Calculated properties

bare Mo(110), band of the antisymmetric C-H stretch of CH3 bonded to Ga and Mo (one mode per cell) at the reacting site after the step GaMe3 → GaMe2* + Me*, 1.1 nm² cell by rev-vdW-DF2 (remark: such values missed their lab check in r2SCAN+rVV10; the product may have lower forms) -> ν̃_harm 3018 cm^-1
H–Si(100)(2×1) with one Si–H bond per dimer atom, band of the Si-H stretch of SiH bonded to three Si (the lower in wavenumber of 2 such; 3 modes per cell) at the reacting site after the step Si-H* + Hf(MeCp)2Me(OMe) → Si-Hf(MeCp)2(OMe)* + CH4, in-plane cell area of 1.2 nm² by r²SCAN+rVV10 (remark: the product may have lower forms) -> mean harmonic wavenumber weighted by IR intensity 2140 cm^-1, anharmonic wavenumber estimated from a Morse potential 2061 cm^-1, ω_harm (D in place of H) 1539 cm^-1
amorphous SiO2 with a surface OH density of 4.1 nm⁻², band of the O-H stretch of hydrogen-bonded OH bonded to Si (the 2nd highest in wavenumber of 3 such; one mode per cell) at the reacting site after the step O-H* + SiMe3(OEt) → O-SiMe2(OEt)* + CH4, in-plane cell area of 1.5 nm² by r²SCAN+rVV10 (remark: such values missed their lab check in r2SCAN+rVV10; one small patch, and a learned potential made the glass; the product may have lower forms) -> ν̃_harm 3382 cm^-1, ω_harm (D in place of H) 2467 cm^-1
β-Si3N4(0001) with 6.0 NH2 and 6.0 NH per nm², band of the skeletal bend at C bonded to three C and Hf (mixed with the skeletal bend at CH bonded to two C and Hf; the higher in wavenumber of 2 such; 3 modes per cell) at the reacting site after the step N-H* + Hf(MeCp)2Me(OMe) → N-Hf(MeCp)2(OMe)* + CH4, 1.5 nm² cell by PBEsol (remark: such values missed their lab check in r2SCAN+rVV10; the product may have lower forms) -> mean harmonic wavenumber weighted by IR intensity 620 cm^-1
amorphous InGaZnO4 with a surface OH density of 6.9 nm⁻², band of the W-F stretch of F bonded to W (the higher in wavenumber of 2 such; one mode per cell) at the reacting site after the step O-H* + O-WF5* → (O)2WF4* + HF (earlier: WF6 binds at O-H and loses F as HF), in-plane cell area of 1.2 nm² by PBEsol (remark: such values missed their lab check in r2SCAN+rVV10; one small patch, and a learned potential made the glass; the product may have lower forms) -> ν̃_harm 679 cm^-1
bare Ir(111), band of the skeletal bend at C bonded to three C and Pt (mixed with the skeletal bend at Ir bonded to C and 9 Ir; skeletal bend at CH bonded to two C, Ir and Pt; the highest in wavenumber of 3 such; one mode per cell) at the reacting site after the step Pt(MeCp)Me3 → C9H15Pt* + H* (Pt(MeCp)Me3 dissociates at a C-H bond of the ring's methyl), 1.0 nm² cell by rev-vdW-DF2 (remark: such values missed their lab check in r2SCAN+rVV10; the product may have lower forms) -> ν̃_harm 628 cm^-1
cubic gallium phosphide, N incorporated on the P sublattice complexed with Cd incorporated on the Ga sublattice, charge -1, C3v symmetry, local vibrational mode: the 2nd highest of 2 by HSE06 at r²SCAN's lattice -> harmonic frequency calculated in the 64-atom host supercell with one k-point 452 cm^-1
wurtzite GaN (P63mc), As on N's site next to P on N's site, charge +1, C1 symmetry, local vibrational mode: the 2nd highest of 3, in a phonon gap by HSE06 at r²SCAN's lattice (remark: its lab check passed, but had no case like this) -> ν_harm 467 cm^-1
zinc-blende Si0.5Ge0.5, Si monovacancy complexed with C incorporated on the Si sublattice, an ordered alloy, charge -1, Cs symmetry, local vibrational mode: the highest of 3 by RPBE at r²SCAN's lattice (remark: the ground state's spin is unsure; the cell may be too small) -> harmonic frequency calculated in the 64-atom host supercell with one k-point 523 cm^-1
p(2×2) buckled-dimer reconstruction of clean Ge(100), band of the Ge-O stretch of O bonded to Ge and Mo (one mode per cell) at the reacting site after the step MoO2Cl* → MoO2* + Cl* (earlier: MoO2Cl2 dissociates at its bond to Cl), in-plane cell area of 1.3 nm² by rev-vdW-DF2 (remark: the product may have lower forms) -> ν̃_harm 450 cm^-1
monoclinic HfO2(001) after amination, bearing bridging NH2 at 3.8 nm⁻² and bridging OH at 3.8 nm⁻², band of the antisymmetric Si-C stretch of CH3 bonded to Si (mixed with the rock of CH3 bonded to Si; 2 modes per cell) at the reacting site after the step N-H* + SiMe3(NMe2) → N-SiMe3* + HNMe2, in-plane cell area of 1.1 nm² by rev-vdW-DF2 (remark: such values missed their lab check in r2SCAN+rVV10; the product may have lower forms) -> mean harmonic wavenumber weighted by IR intensity 668 cm^-1
hexagonal lanthanum oxide, Zr incorporated on the La sublattice complexed with Al incorporated on the La sublattice, charge -1, C1 symmetry, local vibrational mode: the 3rd highest of 4 found about its light atoms, mostly of atoms other than the defect's Al by PBEsol at r²SCAN's lattice (remark: its lab check passed, but had no case like this) -> ν_harm 631 cm^-1
zinc-blende indium phosphide (F-43m), H interstitial complexed with B incorporated on the In sublattice, charge -1, C3v symmetry, local vibrational mode: the 3rd highest of 7 found about its light atoms, 2-fold degenerate by PBEsol at r²SCAN's lattice (remark: the defect has a further local mode, which wasn't calculated) -> harmonic frequency calculated in the 64-atom host supercell with one k-point 550 cm^-1
adsorbate-free Ru(0001), band of the bend of CH bonded to two C, Pt and Ru (mixed with the C-C stretch of CH bonded to two C, Pt and Ru; C-C stretch of CH2 bonded to C and Ru; the 4th highest in wavenumber of 8 such; one mode per cell) at the reacting site after the step Pt(MeCp)Me3 → C9H15Pt* + H* (Pt(MeCp)Me3 dissociates at a C-H bond of the ring's methyl), in-plane cell area of 1.0 nm² by r²SCAN+rVV10 (remark: such values missed their lab check in r2SCAN+rVV10; the product may have lower forms) -> ν̃_harm 1175 cm^-1
2H-tungsten disulfide (P63/mmc), Ta incorporated on the W sublattice complexed with N incorporated on the S sublattice, 2H polytype, at the measured lattice, charge -1, Cs symmetry, local vibrational mode: the highest of 4 by r²SCAN -> ν_harm 618 cm^-1, harmonic wavenumber after ¹⁴N → ¹⁵N isotopic substitution at the defect N atom 599 cm^-1
4H-silicon carbide, B incorporated on the Si sublattice complexed with B incorporated on the Si sublattice, 4H polytype, charge -1, C1 symmetry, local vibrational mode: the 2nd highest of 5, mostly of atoms other than the defect's B and B, in a phonon gap by r²SCAN (remark: its lab check passed, but had no case like this) -> ν_harm 710 cm^-1, harmonic wavenumber ω for the doubly ¹⁰B-substituted defect (¹¹B₂ → ¹⁰B₂) 712 cm^-1, harmonic LVM frequency ω with ¹³C instead of ¹²C at one C neighbor 1.66 Å from the defect B atom 705 cm^-1